First-principles data

crystal & space group & case & functional & result \\
\hline
Ti$_2$WHfSi$_4$ & Pm & - & DFT-PBE & N(E) within ~0.2 eV of E$_F$ 0.544 states/eV per atom \\
Mo$_4$NbEr & F$\bar{4}$3m & - & DFT-PBEsol & N(E) within ~0.2 eV of E$_F$ 1.295 states/eV per atom; degree of spin polarisation around E$_F$ -55.63 %; highest spin moment of any atom 2.685 μ_B \\
NiLaBN & P4/nmm & under biaxial strain of +3% in the (100) plane, other dimensions fixed & DFT-PBE & N(E) within ~0.2 eV of E$_F$ 0.478 states/eV per atom; elastic strain energy 21.23 meV per atom; direction-averaged in-plane stress σ$_{ip}$ (positive for tension) 8.508 GPa \\
SbNbP2Cl2 & P3m1 & - & vdW-DF-C09 & N(E) within ~0.2 eV of E$_F$ 0.533 states/eV per atom \\
beta1-AlCu$_3$ & - & - & DFT-PBE & N(E) within ~0.2 eV of E$_F$ 0.276 states/eV per atom; mean magnitude of the group velocity on the Fermi surface 11.65 10⁵ m/s \\
NdNi3C & Pm-3m & at 4.5 GPa & DFT-PBEsol & N(E) within ~0.2 eV of E$_F$ 1.856 states/eV per atom; degree of spin polarisation around E$_F$ 65.06 %; highest spin moment of any atom 2.883 μ_B \\
TiVO4 & I-4m2 & - & DFT-PBE & N(E) within ~0.2 eV of E$_F$ 0.546 states/eV per atom; degree of spin polarisation around E$_F$ 95.31 %; highest spin moment of any atom 0.793 μ_B; energy relative to the P21/c phase -3.50 meV per atom \\
SnAuAg$_2$ & Pmm2 & - & DFT-PBE & N(E) within ~0.2 eV of E$_F$ 0.258 states/eV per atom \\